K2AgSb in Cmcm, Ni on Ag's site by r²SCAN+rVV10 with HSE06 band edges => transition level above valence band (+1/0) 0.34 eV, transition level below conduction band (+1/0) 1.35 eV, transition level above valence band (0/-1) 1.50 eV, transition level below conduction band (0/-1) 0.20 eV
C19H13BrO3S in P-1, Br vacancy by HSE06 => transition level above valence band (0/-1) 2.93 eV, transition level below conduction band (0/-1) 0.59 eV